DFT results

CrB-type SrGe [Cmcm] by r2SCAN+rVV10 -> B0 44 GPa
Pb2Si3O6(TeO3)2 [P213] by r2SCAN -> B0 63 GPa
Ruddlesden-Popper Hf₂Sr₃O₇ [Cmc2₁] by r2SCAN -> B0 143 GPa
calcium copper oxide (CaCu₂O₂) [Pnma] by r2SCAN+U -> B0 89 GPa
Ca₄TlPb₃ intermetallic [P4/mmm] by r2SCAN -> B0 37 GPa
ruthenium titanium silicide (Ru₂TiSi) [Fm-3m] by r2SCAN -> B0 266 GPa
Mo4N2H [R3m] by PBEsol -> B0 329 GPa
LaTe₂S [Cmcm] by r2SCAN+rVV10 -> B0 48 GPa
Lu4B6O15 [R3] by r2SCAN -> B0 78 GPa
W₄AlLiSi₇N₁₆ [R3m] by r2SCAN -> B0 122 GPa
lanthanum copper oxide (LaCuO₃) [Ibca] by r2SCAN+U -> B0 101 GPa
pyrochlore dysprosium stannate by r2SCAN -> B0 190 GPa